Computed values

- (0001) surface of ruthenium covered with adsorbed ethylbenzene, 1.59 nm² cell, PhEt: ethylbenzene: rev-vdW-DF2 (remark: a forced packing, past saturation) work function (3.1 per nm²) 3.32 eV, mean Bader charge per adsorbate (3.1 per nm²) -0.30 e
- Rh (Fm-3m), free-standing 0.67 nm thick (110) film, 5 atomic layers, with 9.8 H atoms/nm² adsorbed in an ordered layer on the top face: PBEsol on rescaled r²SCAN geometries (remark: this method missed its lab check on elements' work functions) work function (mean of the top and bottom faces) 4.70 eV
- epitaxial Fe strained to the in-plane lattice of Au(100), overlayer coverage Θ = 1 monolayer: r²SCAN+rVV10 work function 4.27 eV, shortest distance from the first layer to substrate Au 2.68 Å, Bader charge per atom of the first layer 0.44 e, magnitude of the top layer's Hirshfeld spin moment per atom 3.24 μB, top layer's d-band centre relative to the Fermi level -1.49 eV
- IrSi (#62), unsupported nanowire of diameter 0.47 nm with its axis along [010], made, 4-atom Ir2Si2 repeat unit: PBEsol on rescaled r²SCAN geometries (remark: this method missed its lab check on elements' work functions) work function 4.20 eV
- H adlayer on the mixed Co/Si-terminated CoSi2(110) surface, in-plane cell area 1.21 nm²: rev-vdW-DF2 work function (17.3 per nm²) 4.72 eV, mean Bader charge per adsorbate (17.3 per nm²) -0.44 e, work function (19.8 per nm²) 4.60 eV, mean Bader charge per adsorbate (19.8 per nm²) -0.41 e
- initially bare Ni(100), after adsorbing 25.0 H per nm², 0.96 nm² cell: RPBE//r²SCAN+rVV10 (remark: a rebuilt layer, which a real surface needn't reach; its electronic state is in doubt; r2SCAN+rVV10 missed its lab check on level shifts) work function 4.93 eV, change in work function from the unmodified surface 0.15 eV
- Nb (#229), unsupported nanowire of diameter 1.34 nm with its axis along [110], made, 36-atom repeat unit: RPBE on rescaled r²SCAN geometries (remark: this method missed its lab check on elements' work functions) work function 3.54 eV
- isolated Sn atom on substrate-free 1H-NbS2 single layer with a through-thickness S divacancy, one S atom missing from each face at the same lateral site, adsorbed state, 46-atom supercell of the sheet: rev-vdW-DF2 work function (on the atom's side) 5.80 eV
- an adlayer of NO on Si-terminated C54-TiSi2(111), 1.36 nm² cell: rev-vdW-DF2 (remark: at best metastable in rev-vdW-DF2; lies above a mixture of thinner and denser layers in rev-vdW-DF2) work function (5.9 per nm²) 5.15 eV, mean Bader charge per adsorbate (5.9 per nm²) -2.03 e
- RhAl(110) slab with Al/Rh termination and a CH3 adsorbate layer, in-plane cell area 1.01 nm²: rev-vdW-DF2 work function (5.9 per nm²) 4.50 eV, mean Bader charge per adsorbate (5.9 per nm²) -0.33 e, work function (7.9 per nm²) 4.65 eV, mean Bader charge per adsorbate (7.9 per nm²) -0.24 e, work function (8.9 per nm²) 4.30 eV, mean Bader charge per adsorbate (8.9 per nm²) -0.35 e
- MoSi2 (#139), unsupported nanowire of diameter 0.46 nm with its axis along [100], made, 4-atom Mo2Si2 repeat unit: r2SCAN (remark: this method missed its lab check on elements' work functions; magnetic here, unlike the bulk, perhaps spuriously) work function 4.30 eV
- AlRu (#221), unsupported nanowire of diameter 0.57 nm with its axis along [110], made, 8-atom Al4Ru4 repeat unit: RPBE on rescaled r²SCAN geometries (remark: this method missed its lab check on elements' work functions) work function 4.11 eV
- H-covered Mo(110) at a coverage of 28.6 H atoms/nm², starting from the clean surface, surface area of 0.84 nm² per cell: rev-vdW-DF2//r²SCAN+rVV10 (remark: a rebuilt layer, which a real surface needn't reach; r2SCAN+rVV10 missed its lab check on level shifts) work function 5.22 eV, change in work function from the unmodified surface 0.44 eV
- Co (#194), unsupported nanowire of diameter 0.43 nm with its axis along [10-10], made, 6-atom repeat unit: PBEsol (remark: this method missed its lab check on elements' work functions) work function 4.16 eV
- O-covered Al(110) at a coverage of 26.7 O atoms/nm², starting from the clean surface, surface area of 0.90 nm² per cell: r²SCAN+rVV10 (remark: a rebuilt layer, which a real surface needn't reach; this method missed its lab check on level shifts) work function 4.63 eV, change in work function from the unmodified surface 0.45 eV
- Cl-covered Pt(111) at a coverage of 15.0 Cl atoms/nm², starting from the clean surface, surface area of 0.80 nm² per cell: r²SCAN+rVV10 (remark: a rebuilt layer, which a real surface needn't reach; r2SCAN+rVV10's magnetism here may be an artefact; this method missed its lab check on level shifts) work function 7.10 eV, change in work function from the unmodified surface 1.31 eV